Task: estimate the r2SCAN result for a Ge vacancy near the interface of SiO2 on Si0.75Ge0.25(001) strained to Si (6.1 Å into the Si0.75Ge0.25 from interface 2, at a site bonded to 1 Ge + 3 Si) (remark: one site in one model; a nearby site is lower; a lower state of another sort isn't counted; not converged with the cell's size; the same calculation in HSE06 missed its lab check).
Answer: thermodynamic charge transition level ε(0/-1) referenced to the Si0.75Ge0.25 valence band maximum 0.23 eV

Task: estimate the HSE06 on r2SCAN geometries result for an O atom (bonded to 2 In and 1 Ga; to 2 In and 2 Ga without the defect; 3.00 Å from the defect) at two interstitial H from a split H2 (charge 0; as one H on metal and a hydroxyl; the metals nearest to either H are In at 1.8 Å, Ga at 2.6 Å, In at 2.7 Å, In at 2.7 Å and In at 2.8 Å) in amorphous In-Ga oxide (In:Ga = 2:1) (remark: such values missed their lab check; a learned potential made the glass; the sign means little, as η is near 1).
Answer: ¹⁷O C_Q -4.17 MHz

Task: estimate the collision-limit rate theory on ωB97M-V//ωB97X-D3(BJ) result for the gas-phase ligand exchange ZrH3Cl + AlH3 → ZrH4 + AlH2Cl (remark: not checked against measurements; no saddle was found, and the real rate may be far lower; the pair may be trapped as a complex).
Answer: base-10 logarithm of an upper limit to the limiting high-pressure rate constant k∞ in cm³ molecule⁻¹ s⁻¹ at 100 °C -17.7, base-10 logarithm of an upper limit to the limiting high-pressure rate constant k∞ in cm³ molecule⁻¹ s⁻¹ at 200 °C -16.0, base-10 logarithm of an upper limit to the limiting high-pressure rate constant k∞ in cm³ molecule⁻¹ s⁻¹ at 300 °C -14.8 and base-10 logarithm of an upper limit to the limiting high-pressure rate constant k∞ in cm³ molecule⁻¹ s⁻¹ at 400 °C -14.0

Task: estimate the RPBE result for an ordered alloy with Zr substituting for 1 of 16 Cu atoms in Cu (copper) [Fm-3m] (neutral Cu15Zr cell of symmetry Fmmm).
Answer: average lattice parameter a referred to the host unit cell 3.745 angstrom

Task: estimate the optB88-vdW//rev-vdW-DF2 result for RuH2 adsorbed on Al/Ru-terminated RuAl(110) (remark: the same calculation in rev-vdW-DF2 missed its lab check; some starts fell apart, so it may be short-lived).
Answer: formation energy relative to Ru(s) and H2(g) 0.83 eV

Q: What does rev-vdW-DF2 give for TiF4 on Al-terminated Al3Ti(110) with 15.0 F atoms per nm² preadsorbed (periodic surface cell of 1.4 square nanometres) (remark: this method missed its lab check on clean surfaces; the surface itself rearranges; an adsorbed state may be short-lived; the layer has a lower arrangement that the search missed; may include a further rebuilding of the surface; it binds differently on the clean surface)?
A: The ΔE_ads relative to the clean surface (positive = weaker adsorption) is 2.01 eV.

Task: estimate the PBEsol on HSE06 geometries result for the F_O–Zn_Al complex in α-aluminium oxide (charge -1, spin 1/2, about C1 symmetry, nucleus: O with 4 Al at 1.86 to 1.98 Å, 3.17 Å from the atom with the most spin) (remark: this charge is never the stable one).
Answer: ¹⁷O isotropic hyperfine coupling constant -93.6 MHz, anisotropic ¹⁷O hyperfine coupling constant b (A∥ = a + 2b) -4.77 MHz, e²qQ/h for ¹⁷O 2.15 MHz and spin-up minus spin-down electron count in the atom's Voronoi cell 0.062 electrons

Q: What does DD-r2SCAN give for the Al_Si–v_Si complex in 4H-silicon carbide (on a hexagonal Si lattice site and a quasi-cubic Si lattice site, respectively, total spin moment 3 μB in the -2 charge state and 2 μB in the -3 charge state) (remark: the spin is unsure; the pair isn't bound at some charges)?
A: The transition level ε(2-/3-) measured from the VBM is 2.88 eV and the transition level ε(2-/3-) measured down from the CBM is 0.62 eV.

Task: estimate the rev-vdW-DF2 result for the reaction of adsorbed MoF6 with adsorbed hydrogen to form adsorbed MoF5 and adsorbed HF on Mo/Si-terminated tetragonal MoSi2(110) (remark: the saddle is only one stage's, and another may be higher; a lower path, on which other bonds change too, may exist; DFT didn't follow the whole path; the saddle is mainly another motion than the bond's breaking).
Answer: breaking Mo-F bond distance at the TS 2.46 angstrom, forming F-H bond distance at the TS 0.95 angstrom, modulus of the imaginary harmonic frequency of the transition structure on a rigid slab 228 cm⁻¹, net Bader charge of the adsorbate at the transition state -0.59 e and ZPE correction to Ea,fwd 0.09 eV

Q: What does rev-vdW-DF2 on r2SCAN+rVV10 geometries give for the reaction Si-O + HCl → Si-Cl + H-O of one molecule with one Si-O bond in BSG dielectric containing four boron atoms per 15 silicon atoms (represented by Si30B8O72) (scission of a representative 1.62 Å bond, with 4 O around the attacked silicon and 2 Si subtending 130° at the leaving oxygen) (remark: the same calculation in r2SCAN+rVV10 missed its lab check on reaction energies; the glass is a bond-switching model)?
A: The net reaction energy E_rxn (reference: molecule in vacuum and empty glass matrix, negative values favorable) is 0.76 eV.

Task: estimate the optB88-vdW//rev-vdW-DF2 result for an adlayer of Cp on Si/Ti-terminated Ti5Si3(0001) (1.44 nm² cell) (remark: not checked against measurements; the program warned about an electronic state).
Answer: integral formation energy per adsorbate at 0.7 nm⁻², CH4(g)/H2(g) references 3.76 eV and integral formation energy per adsorbate at 1.4 nm⁻², CH4(g)/H2(g) references 3.78 eV

Task: estimate the HSE06-D3(BJ) on r2SCAN+rVV10 geometries result for a bilayer of GaSe-type Ga2SSe (S-Ga-Ga-Se from the bottom) on SnS2 in AbC BccB stacking (stacking notation starts at the bottom, capitals mark anions, common in-plane lattice imposed on the layers) (remark: not checked against measurements; sensitive to the layer spacing, which this method didn't relax).
Answer: energy relative to AbC AbbA stacking 3.12 meV per unit cell

Q: What does harmonic transition-state theory on optB88-vdW//rev-vdW-DF2 give for the formation of AlI2* and I* from AlI3* on the Al/Ir-terminated IrAl(110) slab with CH2CHCH2 preadsorbed at a surface density of 2.9 nm⁻² (periodic surface cell of 1.02 square nanometres) (remark: the same calculation in rev-vdW-DF2 missed its lab check on clean surfaces' barriers; the saddle has no imaginary mode on a rigid slab; may be too fast, as any rise to the separated fragments isn't counted)?
A: The log10(kf/s⁻¹) at 200 °C is 9.5, the log10(kf/s⁻¹) at 300 °C is 10.1, the log10(kf/s⁻¹) at 400 °C is 10.5 and the log10 of the reactive sticking probability at 300 °C, assuming no blocking by the layer is 0.0.

Task: estimate the HSE06 on r2SCAN geometries result for a Zn atom (bonded to 4 O; 3.93 Å from the defect) at an O vacancy (charge 0; the missing O was bonded to 2 In and 2 Ga; nearest metals In at 1.9 Å, Ga at 2.1 Å, Ga at 2.2 Å, In at 2.4 Å and Zn at 2.9 Å) in amorphous mixed oxide of indium, gallium and zinc in the atomic proportions 2:1:2 (remark: such values missed their lab check; a learned potential made the glass; it may ionize in a larger cell; the sign means little, as η is near 1).
Answer: ⁶⁷Zn quadrupole coupling C_Q (eQV_zz/h) 22.4 MHz

Task: estimate the PBEsol on r2SCAN geometries result for an extra Ir atom in amorphous Si2N2O (mean over cells' lowest sites) (remark: not checked against measurements; a learned potential made the glass; the guest binds to a flaw of the glass in some cells).
Answer: transition level ε(0/1-) measured from the VBM 1.21 eV

Task: estimate the r2SCAN+rVV10 result for a 3-atom Ni cluster on the β-Si3N4(10-10) surface terminated by 4.5 NH2 and 4.5 NH per nm² (most stable 3D or vertical isomer) (remark: may include a change of the surface itself; an atom lies within the surface).
Answer: d_min(Ni-Ni) in the cluster 2.17 angstrom, nearest-neighbour distance to surface N 1.94 angstrom, Bader net charge on the supported cluster (positive = electron-deficient) -0.07 e, cluster net spin magnetic moment from Hirshfeld analysis 2.1 μ_B and cluster–substrate binding energy excluding the relaxation of the detached cluster (positive = bound) 3.39 eV

Task: estimate the PBEsol result for a niobium adatom on tantalum (100) (remark: the same calculation in r2SCAN+rVV10 missed its lab check on barriers).
Answer: minimum activation energy for surface diffusion by hopping 0.840 eV

Task: estimate the HSE06 ΔSCF on r2SCAN geometries result for a Ga atom (neighbours O at 1.82, 1.85 and 1.91 Å; H at 1.63 Å; nearest metal In at 3.09 Å; 1.63 Å from the defect) at an O vacancy holding one H (charge +1; as H on metal; the missing O was bonded to 2 In and 1 Ga; nearest metals Ga at 2.0 Å, In at 2.3 Å, In at 2.7 Å, Zn at 3.7 Å and Ga at 3.8 Å) in amorphous In-Ga-Zn oxide (In:Ga:Zn = 10:1:1) (remark: not checked against measurements; a learned potential made the glass; without the cell's charged background, about 0.2 eV higher per unit of positive charge).
Answer: ΔEB(Ga 2p) with respect to the pristine-film Ga average 0.73 eV

Q: What does PBEsol give for the W_Ta–v_Ta complex in rock-salt tantalum monocarbide (in the most stable geometry along its diffusion pathway) (remark: a rival form or path lies close; not checked against measurements)?
A: The relaxation volume is -4.1 Å^3.

Q: What does HISS give for a Ga vacancy near the Al2SiO5/GaN(0001) interface (GaN side of interface 1, the Ga-face (0001) of GaN facing Al2SiO5, 3.5 Å in, 4 N neighbours) (remark: one site in one model; a metastable level in HSE06; the defect moves or rebonds away from this site; includes a wider rearrangement of the stack; not converged with the cell's size; the same calculation in HSE06 missed its lab check)?
A: The thermodynamic charge transition level ε(+2/+1) referenced to the GaN valence band maximum is 2.42 eV and the thermodynamic charge transition level ε(+2/-1) referenced to the GaN valence band maximum is 2.32 eV.

Q: What does HSE06 ΔSCF on r2SCAN+rVV10 geometries give for a surface Hf atom (bonded to 6 O, and to O of the adsorbate; 1.6 Å below the adsorbate-free surface's top heavy atom) beside the adsorbed product of the step O-Zr(C5H5)(NMe2)2* + H2O → O-Zr(C5H5)(NMe2)(OH)* + HNMe2 (earlier: ZrCp(NMe2)3 binds at O-H and loses NMe2 as HNMe2) on hydroxylated monoclinic HfO2 (-111) facet with 2.3 terminal OH and 2.3 μ-OH groups per nm² (0.76 nm⁻² coverage) (remark: its lab check passed, but had no case like this; the product may have lower forms; less sure for a transition metal in a compound)?
A: The Hf 4f7/2 CLS relative to the substrate component is 0.17 eV.

Task: estimate the r2SCAN+rVV10//rev-vdW-DF2 result for cyclo[CCH2CH2CCHCH2CHCH](ads) + O(ads) → cyclo[CCCH2CH2CCHCH2CH](ads) + OH(ads) on Ir(100) (remark: the same calculation in rev-vdW-DF2 missed its lab check).
Answer: activation energy relative to the separately adsorbed reactants 1.07 eV

Q: What does r2SCAN ΔSCF on r2SCAN+rVV10 geometries give for a Cl atom (bonded to Hf, and to Zn of the surface; one of 4 alike) of intact adsorbed HfCl4 on clean wz-ZnO(10-10) surface (0.75 nm⁻² coverage) (remark: its lab check passed, but had no case like this)?
A: The Cl 2p3/2 BE (vs. E_vac of the adsorbate-free surface, one-point calibration to experiment) is 204.33 eV.

Task: estimate the HSE06-D3(BJ) on r2SCAN+rVV10 geometries result for an isolated N atom on free-standing 1L h-BN with a hexagonal six-atom pore whose 6 rim atoms are each bonded to one H (where the atom lands).
Answer: net magnetic moment 1 μ_B and calculated Eg at Γ (72-atom periodic sheet) 3.28 eV

Task: estimate the LAK on r2SCAN geometries result for an O atom (bonded to 1 In and 2 Ga; 3.75 Å from the defect) at interstitial H (charge +1; as a hydroxyl; nearest metals Ga at 2.4 Å, In at 2.5 Å, In at 2.5 Å, Zn at 2.7 Å and Ga at 2.9 Å) in amorphous In-Ga-Zn oxide (In:Ga:Zn = 1:3:2) (remark: such values missed their lab check; a learned potential made the glass).
Answer: ¹⁷O C_Q 4.73 MHz

Q: What does r2SCAN with semicore states give for an O atom (bonded to 2 In and 1 Ga at 1.83 to 2.12 Å) in amorphous oxide of In and Ga in the atomic ratio 1:2 (quenched sample no. 4, free of defects) (remark: such values missed their lab check; a learned potential made the glass)?
A: The ¹⁷O C_Q is 5.80 MHz.

Task: estimate the HSE06 ΔSCF on r2SCAN geometries result for an O atom (neighbours In at 2.08 Å (which has 6 O), In at 2.09 Å (6 O), In at 2.19 Å (6 O); 2.63 Å from the defect) at interstitial H (charge -1; as H on metal; nearest metals In at 1.8 Å, Ga at 2.1 Å, In at 2.7 Å, In at 2.9 Å and In at 3.3 Å) in amorphous oxide of In and Ga in the atomic ratio 3:1 (remark: not checked against measurements; a learned potential made the glass; usually not the lowest form at this charge; without the cell's charged background, about 0.2 eV higher per unit of positive charge).
Answer: ΔEB(O 1s) with respect to the pristine-film O average -0.94 eV

Task: estimate the LAK ΔSCF on r2SCAN geometries result for a Ga atom (neighbours O at 1.81, 1.85 and 1.95 Å; H at 1.55 Å; nearest metal Ga at 2.73 Å; 1.55 Å from the defect) at an O vacancy holding one H (charge +1; as H on metal; the missing O was bonded to 3 Ga; nearest metals Ga at 1.6 Å, Ga at 2.0 Å, Ga at 3.0 Å, Ga at 3.1 Å and Zn at 3.3 Å) in amorphous oxide of Ga and Zn in the atomic ratio 5:1 (remark: not checked against measurements; a learned potential made the glass; includes a lasting rearrangement of the glass; without the cell's charged background, about 0.2 eV higher per unit of positive charge).
Answer: ΔEB(Ga 2p) with respect to the pristine-film Ga average -0.09 eV

Task: estimate the RPBE//rev-vdW-DF2 result for the reaction TaI2* → TaI* + I* on Al-terminated Al3Ta(110) precovered with 9.3 C per nm² (1.4 nm² cell) (remark: the surface itself rearranges; the layer rearranges into a lower form than its reference; a pose with a barely broken bond is lower; an adsorbed state may be short-lived; the layer has a lower arrangement that the search missed; counts from the reactant's rearranged layer; the top may be too high, as its layer is in a higher form than the reactant's; the search may have missed a lower arrangement of the layer; may include a further rebuilding of the surface).
Answer: barrier height from the adsorbed reactant to the transition state 0.29 eV

Q: What does r2SCAN+rVV10 give for wz-Al0.75Sc0.25N:Mg,Ti with 8.33% Mg and 8.33% Ti as percentages of all cation sites (stress-free, one Al28Sc12Ti4Mg4N48 SQS, homogeneous ferroelectric reversal along the path through the layered-hexagonal nonpolar reference)?
A: The V/N_cation at the transition state is 22.11 Å^3, the transition-state c/a ratio is 1.311 and the calculated energy gap (at the transition state) is 1.55 eV.

Q: What does harmonic transition-state theory on r2SCAN+rVV10//rev-vdW-DF2 give for the reaction Al(N(CH3)2)2I* → Al(N(CH3)2)2* + I* on Al/Cu-terminated θ-CuAl2(101) (remark: the same calculation in rev-vdW-DF2 missed its lab check on barriers)?
A: The log10(kf/s⁻¹) at 200 °C is 6.9, the log10(kf/s⁻¹) at 300 °C is 8.0, the log10(kf/s⁻¹) at 400 °C is 8.8, the log10 of the reverse rate coefficient in s⁻¹ per surface site at 300 °C, for unit coverages of the reacting species is 8.6 and the log10 of the reaction probability per gas-surface collision at 300 °C is 0.0.

Task: estimate the harmonic transition-state theory on rev-vdW-DF2 result for *Al(C2H5)2Cl → *Al(C2H5)2 + *Cl on Ni2Al3(10-11) (Al-terminated) (remark: this method missed its lab check on barriers).
Answer: log10(kf/s⁻¹) at 200 °C 9.1, log10(kf/s⁻¹) at 300 °C 9.6, log10(kf/s⁻¹) at 400 °C 10.0, log10 of the reverse rate coefficient in s⁻¹ per surface site at 300 °C, for unit coverages of the reacting species 8.6 and log10 of the reaction probability per gas-surface collision at 300 °C 0.0